HSE06 hybrid DFT run on ZrV₂N (zirconium vanadium nitride) in P4/nmm (remark: doubtful: it includes the strain energy of another functional's geometry) finished: ΔEf = -0.95 eV atom⁻¹
r2SCAN meta-GGA run on ordered In₀.₅Ga₀.₅P in Cm finished: ΔEf = -0.41 eV atom⁻¹
DFT (PBEsol) run on InAl2P2As in Cm finished: ΔEf = -0.41 eV atom⁻¹
DFT-LDA run on Ta₂NbAsB₂ in Amm2 finished: ΔEf = -0.06 eV atom⁻¹
RPA@r²SCAN run on Hf3Te2 in I4/mmm finished: ΔEf = -0.65 eV atom⁻¹
rSCAN run on MgHfO₃ (magnesium hafnium oxide) in R3c finished: ΔEf = -3.56 eV atom⁻¹
TM run on Ti-Au-Al compound TiAu₄Al in Cmmm (remark: doubtful: it includes the strain energy of another functional's geometry) finished: ΔEf = -0.38 eV atom⁻¹
DFT (PBEsol) run on Ge3C in R3m finished: ΔEf = 0.55 eV atom⁻¹
DFT-LDA run on BAl₃PSb₃ in R3m finished: ΔEf = 0.18 eV atom⁻¹
PET-OMat-S (machine-learned potential) run on Pt2CdGa2 in P-3m1 finished: ΔEf = -0.47 eV atom⁻¹
r2SCAN meta-GGA run on MgZnIn₂F₆ (magnesium zinc indium fluoride) in Fm3̄m finished: ΔEf = -2.59 eV atom⁻¹
MACE-MPA-0 (machine-learned potential) run on LuHfNO2 in I212121 finished: ΔEf = -2.95 eV atom⁻¹
MACE-MPA-0 (machine-learned potential) run on YInS₂ (yttrium indium sulfide) in P6₃/mmc finished: ΔEf = -1.42 eV atom⁻¹
DFT-LDA run on Nb-Ir-Ti-Al compound NbIrTiAl in F4̄3m (remark: not the ground state; doubtful) finished: ΔEf = -0.44 eV atom⁻¹
DFT (PBEsol) run on NaAu₂AlF₆ (sodium gold aluminum fluoride) in R3̄ finished: ΔEf = -1.98 eV atom⁻¹
DFT (PBEsol) run on Cs2PbH4 in I4/mmm finished: ΔEf = -0.04 eV atom⁻¹